{"formula": "otherwise H-covered Si(110)", "case": "reaction SnCl4(g) → SnCl3* + Cl* (dissociative adsorption) at two top atoms that surface each other across a trough (bare Si and bare Si), 1.25 nm² cell", "xc": "r2SCAN+rVV10", "zero-point vibrational contribution to the energy of reaction, with the separated reactants as the zero of energy and the product as the final state [eV]": 0.04}
{"formula": "amorphous ZrO2", "case": "reaction Zr-O + H2 → Zr-H + H-O of one molecule with one Zr-O bond, at one 2.13 Å bond picked as typical, with the attacked Zr bonded to 6 O, and the leaving O to 3 Zr at angles of 110° and 143° to the bond, at the transition state", "xc": "r2SCAN+rVV10", "remark": "a learned potential made the glass; other bonds change too; the attacked bond doesn't fully break", "magnitude of the imaginary frequency with all other glass atoms fixed [cm-1]": 293, "Zr–O distance (attacked atom to leaving atom) [angstrom]": 2.43, "interatomic distance from the attacked Zr center to the attacking H of the reacting molecule [angstrom]": 1.98, "H–H separation between the attacking and transferring atoms of the molecule [angstrom]": 1.01, "distance of the transferred hydrogen atom from the leaving oxygen atom [angstrom]": 1.17}
{"formula": "PuNi3-type YIr3", "case": "r2SCAN structure", "xc": "r2SCAN + Boltzmann transport with a constant mean free path", "remark": "not checked against measurements", "orbital MR (B ⊥ I, Bλ = 100 T nm, three-axis average) [%]": 3.3, "orbital MR (B ⊥ I, Bλ = 1000 T nm, three-axis average) [%]": 71, "longitudinal orbital MR (three-axis average, field × mean free path = 100 T nm) [%]": 1.6, "longitudinal orbital MR (three-axis average, field × mean free path = 1000 T nm) [%]": 24}
{"formula": "O vacancy holding one H in amorphous In-Zn oxide (In:Zn = 2:1)", "case": "charge +1, with H bonded to In at 1.84 Å, In at 2.17 Å, and 2.44 Å from the nearest O", "xc": "r2SCAN", "remark": "a learned potential made the glass; this method's wavenumbers just missed their lab check", "highest hydrogen mode frequency, harmonic [cm-1]": 1409, "Bader charge of H [e]": -0.46}
{"formula": "zinc-blende Si0.5Ge0.5", "case": "Cr replacing Si, an ordered alloy, net spin 2 μB at charge 0 and 3 μB at charge -1", "xc": "HISS + one-dimensional multiphonon theory with HSE06 coupling", "remark": "may be a broken-symmetry spin state; from an extrapolated curve; other routes probably dominate; such values missed their lab check badly, and real capture can be far faster", "direct non-radiative multiphonon capture cross-section for electrons at 300 K, defect initially in charge state 0 [cm²]": 1e-21, "direct multiphonon-emission cross section for valence-band hole capture at 300 K, q = -1 [cm²]": 4.5e-24}
{"formula": "NiBi3", "sg": "Pnma", "case": "r2SCAN structure, axes b < a < c", "xc": "HSE06", "remark": "without dispersion, so weakly bound layers or chains may lie too far apart", "product of bulk resistivity and electron mean free path for current along a, with constant mean free path [×10⁻¹⁶ Ω m²]": 39.8, "ρ₀λ product along b (constant mean free path approximation) [×10⁻¹⁶ Ω m²]": 13.5, "(ρ₀λ)_c, constant mean free path [×10⁻¹⁶ Ω m²]": 31.4, "ρ×λ figure of merit (constant mean free path, from the isotropic average of the conductivity tensor) [×10⁻¹⁶ Ω m²]": 22.9}
{"formula": "4H-SiC", "sg": "P63mc", "case": "Si on C's site next to interstitial H, 4H polytype, charge -1, on the C site with 4 Si at 1.89 Å, atom: C with 4 Si at 1.86 to 1.89 Å, 2.3 Å from the defect", "xc": "HSE06 ΔSCF on r2SCAN geometries", "remark": "such values missed their lab check", "carbon 1s core-electron binding energy minus its value at the same site in the defect-free lattice [eV]": -0.91, "ΔE_B(C 1s) relative to the perfect-crystal C site average [eV]": -0.88}
{"formula": "gas-phase dissociation GaMe2Et → GaMeEt + CH3", "xc": "B2GP-PLYP-D3(BJ)//ωB97X-D3(BJ)", "remark": "not checked against measurements", "ΔE_diss(0 K) [eV]": 3.15}
{"formula": "LaRu4Sb12", "sg": "Im-3", "case": "r2SCAN structure", "xc": "r2SCAN + Boltzmann transport with a constant mean free path", "remark": "not checked against measurements", "orbital MR (B ⊥ I, Bλ = 100 T nm, three-axis average) [%]": 2.0, "orbital MR (B ⊥ I, Bλ = 1000 T nm, three-axis average) [%]": 62, "longitudinal orbital MR (three-axis average, field × mean free path = 100 T nm) [%]": 1.3, "longitudinal orbital MR (three-axis average, field × mean free path = 1000 T nm) [%]": 28}
{"formula": "hydrogen interstitial (H_i) in a-In-Ga-Zn-O with In:Ga:Zn = 2:1:2", "case": "mean over samples", "xc": "HSE06 (relaxed in HSE06) + transition-state theory with r2SCAN prefactors", "remark": "a learned potential made the glass; the activation energy is too high, to judge by measurements", "E_a of defect diffusion in charge state +1, 100–400 °C [eV]": 1.25}
{"formula": "beta-Ga2O3", "case": "C replacing O, on the O site with 3 Ga neighbours at a mean 1.87 Å, net spin 0 μB at charge 0 and 1 μB at charge -1", "xc": "HISS", "remark": "one vibration describes it poorly; from an extrapolated curve; such values missed their lab check", "Huang–Rhys factor in charge state -1, starting from the geometry of charge state 0": 91}
{"formula": "MoP4", "sg": "C2/c", "case": "r2SCAN structure, axes a < c < b", "xc": "LAK + Boltzmann transport with a constant relaxation time", "remark": "the same calculation in r2SCAN missed its lab check on Hall coefficients for a constant mean free path; its Fermi surface is small, so slight doping could change this greatly; a component's sign depends on the scattering that is assumed", "orientation-averaged normal Hall coefficient at 295 K (low field, negative for n-type conduction) [×10⁻¹⁰ m³/C]": -41.7}